Computed values

r2SCAN run on K2PdSe2 [No. 36] finished: mass per unit volume = 4.072 g/cm^3, mean nearest-neighbor separation = 2.818 Å, a = 3.782 Å, b lattice parameter = 11.98 Å, c = 12.33 Å, mean distance between the selenium site and the 2 closest atoms = 2.499 Å
PET-OMat-S (machine-learned potential) run on Zn2CdHgSe4 [I-42m] finished: Voigt–Reuss–Hill shear modulus = 20.17 GPa, Hill-averaged Young's modulus = 53.20 GPa, C11 = 64.55 GPa, C12 = 40.34 GPa, C13 = 40.83 GPa, C33 = 67.19 GPa
SevenNet-0 (machine-learned potential) run on MgSc2CAs [No. 123] finished: compression modulus = 95 GPa
vdW-DF-cx run on Sn3PtS6Se2 [P3m1] (remark: doubtful: it includes the strain energy of another functional's geometry) finished: formation energy per atom = -0.49 eV atom⁻¹
optB88-vdW run on ZrNbAs [I4/mmm] (remark: without LO-TO splitting) finished: highest optical phonon frequency at Γ = 265 cm-1
PBEsol run on Na2AcYS4 [P2/m], at 6 GPa finished: lowest zone-center optical phonon frequency (negative if imaginary) = 57.75 cm-1
optB86b-vdW run on Hf2ZnNi3Al2 [P-4m2] finished: atomic volume = 14.3 Å³ per atom
PET-OMAD-S (machine-learned potential) run on ScAl2N3 [No. 44] finished: atomic volume = 11.6 Å³ per atom
OFR2 run on CsRb2ReO4 [No. 82], (001) biaxial strain, ε = +1.6% finished: theoretical lowest direct bandgap = 2.179 eV
r2SCAN+rVV10 run on PtTe [No. 166], (0001) biaxial strain, ε = +0.8% finished: D(E) averaged from about 0.2 eV below to about 0.2 eV above E_F = 0.446 states/eV per atom, average band velocity magnitude at E_F = 8.269 10⁵ m/s
SevenNet-0 (machine-learned potential) run on BaAu2Si2 [No. 69] finished: max. Γ phonon freq. (computed cell) = 272.9 cm-1
LDA run on K2CuBr [Cmcm] finished: atomic volume = 31.8 Å³ per atom
WC run on Ba2Mg2SiGe [No. 26] finished: formation energy per atom = -0.54 eV atom⁻¹
SevenNet-l3i5 (machine-learned potential) run on BeCd3Se2Te2 [No. 25] finished: atomic volume = 29.5 Å³ per atom
LDA run on V6IrNi [Pm-3] finished: theoretical bandgap = 0.00 eV
TASK run on GaAlB2As4 [No. 38] finished: electron effective mass = 0.22 m_0
HISS run on Hf3Ti3Fe4Ni2 [I4/mmm] finished: D(E) averaged from about 0.4 eV below to about 0.4 eV above E_F = 0.419 states/eV per atom, formation energy referenced to the P4/mmm phases of Hf3Fe2Ni and Ti3Fe2Ni = 44.81 meV atom⁻¹
HSE06 run on YOsH6 [No. 166] finished: theoretical bandgap = 0.00 eV
PBEsol run on NaLiCu2Br4 [No. 23] (remark: doubtful: it relaxed to a cell whose proportions differ from the given one's by over 8%) finished: S-wave velocity of the polycrystalline material = 0.934 km/s, elastic Debye temperature θ_D = 107.9 K
PET-MAD-S 1.6 (machine-learned potential) run on Cu10SnGe [No. 12] finished: max. Γ phonon freq. (computed cell) = 234.0 cm-1
LDA run on In2AlSb3 [No. 156] finished: theoretical bandgap = 0.22 eV
SG4 run on NaRbBi2S4 [C2] finished: one-third of the trace of the high-frequency dielectric tensor = 6.328, isotropically averaged refractive index n(λ → ∞) = 2.516
PET-OMAD-S+D3(BJ) (machine-learned potential) run on In3Ga2Al2As7 [R3m] finished: compression modulus = 64 GPa
HSE06 run on Ba4N2HBr [No. 166] finished: theoretical bandgap = 1.99 eV
PBEsol run on Rh2Au3 [No. 139] finished: atomic volume = 15.6 Å³ per atom
PBEsol+DMFT run on VRuCuAu [No. 47] finished: maximum dynamically screened moment of a d shell in the paramagnetic state = 0.816 μ_B, max. d-shell μ_inst = 2.035 μ_B, ratio of the quasiparticle effective mass to the band mass = 1.663
PBEsol run on Pt2Pd2Zn [No. 71] finished: atomic volume = 14.5 Å³ per atom
r2SCAN run on InAl4AsSb4 [No. 160], -0.75% uniaxial deformation along [11-20] finished: lowest zone-center optical phonon frequency (negative if imaginary) = 31.95 cm-1
r2SCAN+D4 run on PNO [No. 24] (remark: without LO-TO splitting) finished: highest optical phonon frequency at Γ = 1278 cm-1
PBEsol run on Pd3PtAg2S6 [No. 164] finished: lowest zone-center optical phonon frequency (negative if imaginary) = 59.84 cm-1
PBEsol run on ZrZnInAl [No. 47] finished: formation energy per atom = -0.39 eV atom⁻¹
HSE06 run on Zr4CuAg [P4/mmm] (remark: without LO-TO splitting) finished: highest optical phonon frequency at Γ = 211 cm-1